DFT results

HSE06@PBE run on tantala (Cmmm) finished: calculated energy gap = 3.97 eV; vs observed: Ta2O5 (phase not stated): band gap = 4.0 eV (approximate)
CHGNet 0.3.0 (machine-learned potential) run on CuFe2O6Sr3 (Pmmm) finished: Hill shear modulus = 44.16 GPa, Hill-averaged Young's modulus = 114.5 GPa, Poisson's ratio from the Hill-averaged bulk and shear moduli = 0.296
LDA run on zirconium diphosphide(010) slab (Pnma), 5.2 Å thick (remark: doubtful: it includes the strain energy of another functional's geometry) finished: γ_surf = 1.60 J/m²
LDA run on MoN2Ti(10-10) slab (P-3m1), 12.2 Å thick finished: density of states N(E) averaged over approximately EF ± 0.2 eV = 0.430 states/eV per atom
PBE+D3 run on indium nitride(10-10) slab, 6.1 Å thick finished: E_vac − E_VBM = 5.20 eV
GGA-PBE run on cobalt monogermanide, slab model of the (100) surface, approximately 11 Å thick, with Pt on the outermost Co sites finished: density of states N(E) averaged over approximately EF ± 0.2 eV = 0.533 states/eV per atom
GGA-PBEsol run on ilmenite cadmium metastannate(0001) slab (R-3), 5.0 Å thick finished: average nearest-neighbor distance = 2.076 Å, extent of the slab's atomic coordinates along the surface normal = 3.134 Å, minimum interatomic distance = 2.070 Å
r²SCAN run on Hg5S3Te2 (Cm), neutral Hg vacancy (site 5 of 5), periodic cell with 30 atoms finished: mean outward NN displacement Δr around the defect = -0.388 Å, maximum change in position of a host atom = 0.435 Å
r²SCAN run on NaCl-type magnesium selenide(001) slab, 16.3 Å thick finished: E_vac − E_VBM = 5.52 eV
PET-OMat-S (machine-learned potential) run on Bi2In2Ni3(001) slab (C2/m), 10.4 Å thick finished: γ_surf = 0.68 J/m²
GGA-PBEsol run on Cs2H6Pt (Fm-3m), Pt-site Sb, 1 out of 4 (remark: doubtful) finished: total spin magnetic moment of the cell = 0.484 Bohr magnetons, largest local spin magnetic moment μ_spin = 0.075 Bohr magnetons
HSE06@PBE run on lithium hexafluorophosphate (R-3), P-site As, 1 out of 4 finished: calculated widest DOS gap near the Fermi level EF = 8.571 eV, calculated ε(lowest unoccupied) − ε(highest occupied) = 8.571 eV
GGA-PBEsol run on Mo3SSe3Te2, neutral Se vacancy (site 2 of 3) in a sheet, periodic cell with 27 atoms (remark: doubtful) finished: E_vac − E_VBM = 5.25 eV
r²SCAN run on BiSbSeTe2 (Cm) finished: cell parameter a = 21.14 Å, b = 4.277 Å, length of lattice vector c = 7.405 Å, crystal density = 6.648 g/cm3, average nearest-neighbor distance = 2.977 Å, β (conventional cell) = 97.07 °
PW91 run on rhodium metal(001) slab, 9.6 Å thick finished: work function φ = 5.12 eV; vs observed: Rh (fcc, Fm-3m): work function = 4.75 eV (polycrystal)
PET-OMAD-S (machine-learned potential) run on S3SeSn2 (R-3m) finished: V/N = 23.7 Å3/atom
revPBE+D3(BJ) run on HgZnS2 (Cm), neutral S vacancy (site 4 of 6), 36-atom cell finished: calculated widest DOS gap near the Fermi level EF = 1.098 eV, calculated ε(lowest unoccupied) − ε(highest occupied) = 1.098 eV
HSE06@PBE run on monoclinic ZrO2 (P21/c), (001) surface, 5.2 Å film finished: CBM depth below vacuum = 2.45 eV; vs observed: ZrO2 (phase not stated): electron affinity = 2.5 eV
LDA run on scandia (R-3c), Sc-site Pb, dopant: Pb, 3.57% finished: calculated widest DOS gap near the Fermi level EF = 2.182 eV, calculated ε(lowest unoccupied) − ε(highest occupied) = 0.305 eV; vs observed: undoped Sc2O3 (bixbyite, Ia-3): band gap = 6.3 eV
LAK run on Nb2O8TaTi (Pmmm) finished: density of states N(E) averaged over approximately EF ± 0.4 eV = 0.416 states/eV per atom, near-EF spin polarization = 45.22 %, largest local spin magnetic moment μ_spin = 0.659 Bohr magnetons
LDA run on Ga2NP (P-4m2) finished: V/N = 15.1 Å3/atom
GGA-PBE run on MgNiO2 (C2/m) (remark: doubtful) finished: calculated widest DOS gap near the Fermi level EF = 1.133 eV, calculated ε(lowest unoccupied) − ε(highest occupied) = 1.133 eV
PBE+D3(BJ) run on Mo3S2Se4Te2W (Pm) finished: average bond length from Se to its 3 closest atoms = 2.535 Å, average bond length from S to its 3 closest atoms = 2.408 Å
PBE+D3(BJ) run on AgSbS3 (C2/m) (remark: doubtful: it relaxed to a cell whose proportions differ from the given one's by over 8%) finished: ΔEf = -0.03 eV per atom
r²SCAN run on C2IY3(11-20) slab (P-3m1), 3.7 Å thick (remark: doubtful: it includes the strain energy of another functional's geometry) finished: γ_surf = 1.01 J/m²
r²SCAN run on Si5C (P3m1), (11-20) surface, 5.4 Å film finished: density of states N(E) averaged over approximately EF ± 0.2 eV = 0.248 states/eV per atom
PBE+D3(BJ) run on SbGaSe2S (Pm) finished: V/N = 24.4 Å3/atom
vdW-DF-cx run on VMoO5 (P4/n), sheet, 1 layer finished: net spin moment = 0.14 Bohr magnetons per atom
GGA-PBE run on CoOPtSe(11-20) slab (R3m), 6.1 Å thick (remark: doubtful: it includes the strain energy of another functional's geometry) finished: γ_surf = 0.67 J/m²
PET-OMat-S (machine-learned potential) run on Fe3Ni (Cmmm) finished: V/N = 11.4 Å3/atom
PBE+D3(BJ) run on indium monoselenide(010) slab (Pnnm), 16.6 Å thick (remark: doubtful: it includes the strain energy of another functional's geometry) finished: γ_surf = 0.68 J/m²
r²SCAN run on cadmium diarsenide (I4122), Cd-site Ag, 1 out of 8 finished: substitution energy = 1.17 eV